First-principles data

Formula, Space group, Functional, Result
FeCo₅Ga₄, "P4/mmm, tetragonal", DFT (r2SCAN), electron occupation of the 3d subshell per iron atom 6.6; barycentre of the filled part of the Fe 3d band referenced to the Fermi energy -3.47 eV; electron occupation of the 3d subshell per cobalt atom 8.0; barycentre of the filled part of the Co 3d band referenced to the Fermi energy -2.04 eV; electron occupation of the 4s subshell per gallium atom 1.1; barycentre of the filled part of the Ga 4s band referenced to the Fermi energy -7.80 eV
Na2CrHf2S6, C2/m, r2SCAN shifted to the HSE06 gap, "index of refraction at 24° to the a-axis for a wavelength of 589 nm 2.52; refractive index (589 nm, 40° from c) 2.31; refractive index n along [010] at λ = 589 nm 2.56"